Crystal; Symmetry; Method; Magnetic moment [μB/atom]
BaSr2P2O8; R-3m, #166; r²SCAN+rVV10; 0.00
Cu2BaS2; C2/m, #12; r2SCAN; 0.00
NaCo3O6; Cmcm; r²SCAN+U; 0.00
orthorhombic vanadium(III) orthophosphate; Cmcm, #63; r²SCAN+rVV10; 0.00
WTaAgO6; R3, #146; r2SCAN; 0.00
Ni4O5; P-3m1; r2SCAN; 0.05
Ba2SrAg3Sb3; P6322; r²SCAN+rVV10; 0.00
ordered Zr0.5Ti0.5B2; Pmmm, #47; r2SCAN; 0.00
Cu2YLaSe4; P3m1, #156; r2SCAN; 0.00
BiPd2Y5; I4/mcm, #140; r²SCAN+rVV10; 0.00
Cs2AcBr5; P21/m; r²SCAN+rVV10; 0.00
Pb4Ba3Te7; R3, #146; r²SCAN+rVV10; 0.00